Computed values

## gold indium selenide AuInSe₂, ultrathin sheet
HSE06 results
remark: doubtful
work function φ: 4.24 eV

## Ta2Nb2WC5 [Imm2]
PBE results
density of states N(E) averaged over approximately EF ± 0.2 eV: 0.395 states/eV per atom

## AuCoSn2 [Pmma]
PBEsol results
ρ: 10.66 g/cm^3
average distance from each atom to its closest neighbor: 2.570 Å
lattice parameter along the a axis: 5.352 Å
lattice constant b: 3.974 Å
c-axis lattice parameter: 7.223 Å
average nearest-neighbor distance at the 8-coordinate Co site: 2.587 Å

## TiAl2 [Cmmm], -1% uniaxial strain along [010]
r²SCAN results
calculated energy gap: 0.00 eV

## AlBNAs [P6̄m2, hexagonal], at 0.5 GPa
PBE+D3(BJ) results
atomic volume: 16.2 A^3/atom

## rubidium lithium indium chloride Rb₂LiInCl₆ [P4/mmm, tetragonal]
PBE results
calculated Eg^dir: 1.399 eV

## indium gallium phosphide InGa₂P₃ [I4̄m2, tetragonal], -2.4% uniaxial strain along [100]
HSE06@PBE results
calculated Eg^dir: 1.890 eV

## Sr2Hg4CdTl [R-3m]
PBEsol results
atomic volume: 25.8 A^3/atom